Calculated properties

Q: What does LAK on r2SCAN geometries give for an O atom (bonded to 2 Ga and 1 Zn at 1.84 to 1.93 Å) in amorphous InGaZnO4 (defect-free, quenched sample 2) (remark: such values missed their lab check; a learned potential made the glass)?
A: The oxygen-17 quadrupolar coupling C_Q is 3.94 MHz.